Simulation summary

| Compound | Case | Theory | Remark | Result |
|---|---|---|---|---|
| aqueous cleavage of the Si-H bond of Si-H on the dimer of a nine-atom cage cut from Si(100) and capped with H (a cluster model of silicon) by HF2⁻ with NH4⁺ | 3 additional explicit water molecules, 1 M preassociated etchant, associative pathway | ωB97M-V/SMD//B3LYP-D4 | this method missed its lab check; the vibrations don't confirm a saddle | relative electronic energy of TS1 (Si–F formation and 2 H transfers, separated reactants taken as zero) 24.6 kJ mol⁻¹ |
| Ge-Si bond oxidation by H2O2(aq) (SiGe under native oxide, cluster model Ge(OSiH3)2(SiH3)-SiH3) | multistep oxidation in 1 M etchant with 3 extra explicit solvent waters | ωB97M-V/SMD//B3LYP-D4 | this method missed its lab check | relative electronic energy of TS1 (Si–O formation and 2 H transfers, separated reactants taken as zero) 21.7 kJ mol⁻¹; electronic energy of the first intermediate relative to the separated reactants (with the bond whole) 17.1 kJ/mol; electronic energy of the second intermediate relative to the separated reactants (with the bond broken and nothing in its place) -9.3 kJ/mol; electronic energy of the third transition state relative to the separated reactants (Ge-O forms, O-O breaks and 2 H transfers) 29.7 kJ/mol |
| the aqueous cleavage of the Ge-O bond of Ge(GeH3)3-OGeH3 (a cluster model of germanium's native oxide) by F⁻ | 3 further explicit waters, etchant at 1 mol/L, associative path | ωB97M-V/SMD//B3LYP-D4 | this method missed its lab check; no saddle was found, so a constrained structure stands in for it | electronic energy of the Ge–F bond-forming first transition state with respect to the separated reactants -3.1 kJ mol⁻¹; ΔE_elec of the Ge–O bond-breaking transition state TS2 vs. separated reactants 13.9 kJ mol⁻¹ |
| the aqueous cleavage of the Si-O bond of Si(GeH3)3-OH (a cluster model of SiGe) by water | 3 further explicit waters, in pure water, associative path | ωB97M-V/SMD//B3LYP-D4 | this method missed its lab check; the vibrations don't confirm a saddle | E_elec rel. to isolated reactants (TS1, Si-O formation/H transfer) 34.8 kJ mol⁻¹ |
| Ge-H bond cleavage of cluster Ge(SiH3)3-H (SiGe model) by OH⁻(aq) with N(CH3)4⁺(aq) | 3 additional explicit water molecules, 1 M preassociated etchant, direct pathway without adduct formation | ωB97M-V/SMD//B3LYP-D4 | this method missed its lab check; no saddle was found, so a constrained structure stands in for it | electronic energy of TS1 relative to separated reactants, Ge–O forming and Ge–H breaking 70.9 kJ mol⁻¹ |
| aqueous cleavage of the Si-O bond of Si(OH)-O at a corner of the cube Si8O12, whose other corners bear H (a cluster model of SiO2) by HF with H3O⁺ | 3 additional explicit water molecules, 1 M preassociated etchant, associative pathway | ωB97M-V/SMD//B3LYP-D4 | this method missed its lab check | E_elec rel. to isolated reactants (TS1, Si-F formation/H transfer) -1.5 kJ mol⁻¹; ΔE_elec of the intermediate (adduct) vs. separated reactants -12.7 kJ mol⁻¹; electronic energy ΔEel of the second TS (H transfer with rupture of the Si–O bond) referenced to the infinitely separated reactants -9.3 kJ mol⁻¹ |
| aqueous Ge-Si scission with OH⁻ as the etching species (GeH2(SiH3)-SiH3 cluster for SiGe) | 4 additional explicit water molecules, 1 M etchant, direct pathway without adduct formation | ωB97M-V/SMD//B3LYP-D4 | this method missed its lab check; no saddle was found, so a constrained structure stands in for it | electronic energy of the first transition state relative to the separated reactants (Ge-O forms, Ge-Si breaks and H transfer) 63.3 kJ/mol |
| aqueous HF attack on the In-O bond joining In(OH)2(H2O) and OZn(OH)(H2O)2 in a cluster model of an In/Ga/Zn/Sn oxide like IGZO or ITO | extra explicit waters: 3, etchant: 1 M, path: new group binds to the metal first | ωB97M-V/SMD//B3LYP-D4 | this method missed its lab check; includes the metal's uptake of water; the metal may hold too few waters; forms with a further bridge, which can be much lower, were left out | electronic energy of the In–F bond-forming first transition state with respect to the separated reactants -93.7 kJ mol⁻¹; relative electronic energy of the intermediate with the bond uncleaved and a new ligand other than water at the metal center (separated reactants = 0) -114.0 kJ mol⁻¹; ΔE_elec of the In–O bond-breaking transition state TS2 vs. separated reactants -78.1 kJ mol⁻¹ |